r²SCAN+U, with Gd³⁺ and U = 5 eV gives GdMgBO4 (Pnma) (U: 5, valence: 3) a band gap calculated using r²SCAN+U with explicit 4f electrons of 5.70 eV.